Calculated properties

formula; symmetry; functional; mean interband ε2 from 800 to 2500 nm
SrMg5Si2; Immm; r2SCAN meta-GGA; 22
MoRhPt6; C2/m; r2SCAN meta-GGA; 112
NbNiAu; C2/m; r2SCAN meta-GGA; 32
SrPd2AsH; Cmcm; r2SCAN meta-GGA; 16
MgPd3Ag; C2/c; r2SCAN meta-GGA; 26
BaAg2ScSe4; I222; r2SCAN+rVV10; 4.3
Ga2Al; C2/m; r2SCAN meta-GGA; 68
CaCoGa5; P4/mmm; r2SCAN meta-GGA; 35
LaNiRhSnAs; P4/nmm; r2SCAN meta-GGA; 22
LaNi2Cu3; P6/mmm; r2SCAN meta-GGA; 59
hcp Sc; P63/mmc; r2SCAN meta-GGA; 24
V5B2S; I4/mcm; r2SCAN meta-GGA; 41